Computed values

Within r2SCAN+rVV10, an isolated Pt adatom on W(110) under 3% biaxial tensile strain is found to have a distance to the closest W atom at the energetically most favorable site of 2.52 Å, an adatom height at the lowest-energy site, relative to the outermost atom of the clean surface of 1.83 Å, a QTAIM (Bader) charge at the minimum-energy site of -0.85 e and an adatom local spin magnetic moment, magnitude, by Hirshfeld analysis at the energetically most favourable site of 0.00 μ_B.
Within r2SCAN+rVV10, a single Ag atom adsorbed on clean WC(0001) with W as the outermost layer is found to have a distance to the closest W atom at the energetically most favorable site of 2.77 Å, an adatom height at the lowest-energy site, relative to the outermost atom of the clean surface of 2.17 Å, a QTAIM (Bader) charge at the minimum-energy site of -0.19 e and an adatom local spin magnetic moment, magnitude, by Hirshfeld analysis at the energetically most favourable site of 0.00 μ_B.
Within rev-vdW-DF2, a single iron adatom on the clean (001) face of tetragonal W2N isostructural with β-Mo2N (remark: the adatom is metastable, as it's lower once it enters or rearranges the surface; the surface is metastable, as it has a lower form) is found to have a distance to the closest W atom at the energetically most favorable site of 2.54 Å, an adatom height at the lowest-energy site, relative to the outermost atom of the clean surface of 1.20 Å, a QTAIM (Bader) charge at the minimum-energy site of -0.11 e and an adatom local spin magnetic moment, magnitude, by Hirshfeld analysis at the energetically most favourable site of 2.87 μ_B.